DFT results

We ran r2SCAN on HSE06 geometries on the V(N)-S(N) associate in 2H-aluminum nitride (charge -1, spin 1/2, about C1 symmetry, nucleus: N with 4 Al at 1.86 to 1.97 Å, 4.7 Å from the atom with the most spin) and found that its quadrupole coupling eQVzz/h of ¹⁴N is -0.45 MHz and its net spin on the atom (in its Voronoi cell) is 0.042 electrons. We ran r2SCAN on HSE06 geometries on the Mg(B)-C(N) associate in hexagonal boron nitride (at the measured lattice, charge +1, spin 1/2, about Cs symmetry, nucleus: N with 2 B at 1.44 Å and 1 Mg at 2.01 Å, with the most spin, mean of 2 alike) and found that its quadrupole coupling eQVzz/h of ¹⁴N is 2.43 MHz and its net spin on the atom (in its Voronoi cell) is 0.458 electrons. When Pt on Ga's site in wurtzite GaN [P63mc] (charge +2, spin 1/2, about Cs symmetry, nucleus: N with 4 Ga at 1.92 to 1.96 Å, 4.91 Å from the atom with the most spin, mean of 2 alike) is calculated with r2SCAN on HSE06 geometries, the quadrupole coupling eQVzz/h of ¹⁴N is 0.18 MHz and the net spin on the atom (in its Voronoi cell) is 0.027 electrons. When the B(Si)-Al(Si) associate in β-silicon nitride (charge -1, spin 1/2, about Cs symmetry, nucleus: N with 3 Si at 1.73 to 1.75 Å, 2.84 Å from the atom with the most spin, mean of 2 alike) is calculated with r2SCAN on HSE06 geometries, the quadrupole coupling eQVzz/h of ¹⁴N is -1.64 MHz and the net spin on the atom (in its Voronoi cell) is 0.071 electrons. We ran r2SCAN on HSE06 geometries on the Zn(In)-N(O) associate in c-indium(III) oxide (charge +3, spin 1/2, on the In site with 6 O at a mean 2.19 Å, about C1 symmetry, nucleus: N with 2 O at 1.33 Å and 1 Zn at 1.93 Å, part of the defect and with the most spin) and found that its quadrupole coupling eQVzz/h of ¹⁴N is 4.81 MHz and its net spin on the atom (in its Voronoi cell) is 0.572 electrons. When Al on Hf's site next to N on O's site in HfZrO4 [Pc] (polar orthorhombic phase, Hf and Zr in alternate (001) planes, charge -1, spin 1/2, on the O site with 2 Hf and 1 Zr at a mean 2.11 Å, about C1 symmetry, nucleus: N with 1 Al at 1.97 Å, 1 Hf at 2.23 Å and 1 Zr at 2.25 Å, part of the defect and with the most spin) is calculated with r2SCAN on HSE06 geometries (remark: this charge is never the stable one), the quadrupole coupling eQVzz/h of ¹⁴N is 5.62 MHz and the net spin on the atom (in its Voronoi cell) is 0.854 electrons. We ran r2SCAN on HSE06 geometries on N on O's site next to interstitial F in monoclinic ZrO2 [P21/c] (charge -1, spin 1/2, on the O site with 3 Zr at a mean 2.09 Å, about C1 symmetry, nucleus: N with 3 Zr at 2.12 to 2.18 Å and 1 F at 2.16 Å, part of the defect and with the most spin) (remark: this charge is never the stable one) and found that its quadrupole coupling eQVzz/h of ¹⁴N is 5.19 MHz and its net spin on the atom (in its Voronoi cell) is 0.786 electrons. When the N(O)-Ca(Hf) associate in monoclinic hafnia [No. 14] (charge 0, spin 1/2, on the O site with 3 Hf at a mean 2.08 Å, about C1 symmetry, nucleus: N with 1 O at 1.37 Å, 2 Hf at 2.28 to 2.40 Å and 1 Ca at 2.43 Å, part of the defect and with the most spin) is calculated with r2SCAN on HSE06 geometries, the quadrupole coupling eQVzz/h of ¹⁴N is -6.52 MHz and the net spin on the atom (in its Voronoi cell) is 0.703 electrons. When the Bi(Si) defect in sinoite (disilicon dinitride oxide) (charge 0, spin 1/2, about C1 symmetry, nucleus: N with 2 Si at 1.69 to 1.70 Å and 1 Bi at 2.12 Å, 3.46 Å from the atom with the most spin) is calculated with r2SCAN on HSE06 geometries, the quadrupole coupling eQVzz/h of ¹⁴N is -2.58 MHz and the net spin on the atom (in its Voronoi cell) is 0.065 electrons. When the N(Ge)-C(Ge) associate in diamond-cubic germanium [No. 227] (at the measured lattice, charge -2, spin 1/2, about C1 symmetry, nucleus: N with 1 C at 1.24 Å and 1 Ge at 1.86 Å, part of the defect, 4.2 Å from the atom with the most spin) is calculated with HSE06 (remark: probably depends on the cell's size; the sign means little, as η is near 1), the quadrupole coupling eQVzz/h of ¹⁴N is -3.52 MHz and the field-gradient asymmetry η is 0.94. We ran r2SCAN on HSE06 geometries on the N(C)-Mg(Si) associate in 4H-silicon carbide (4H polytype, charge +1, spin 1, on the hexagonal site of C and the quasi-cubic site of Si, about Cs symmetry, nucleus: N with 3 Si at 1.83 Å and 1 Mg at 2.04 Å, part of the defect, 3.48 Å from the atom with the most spin) and found that its quadrupole coupling eQVzz/h of ¹⁴N is -2.22 MHz and its net spin on the atom (in its Voronoi cell) is 0.007 electrons.